{"formula": "isolated slab with 6 metal-atom layers built from bulk ferroelectric Pca21 Hf0.5Zr0.5O2 in the (011) orientation", "case": "polar c axis, layer-by-layer Hf/Zr ordering, OH⁻ and H⁺ adsorbed on the positive and negative faces respectively, each at 1 per 37 Å²", "xc": "r2SCAN on r2SCAN+rVV10 geometries", "remark": "not checked against measurements; sensitive to the arrangement of H", "electron potential energy in vacuum outside the positive polar surface minus that outside the negative one [eV]": 1.11}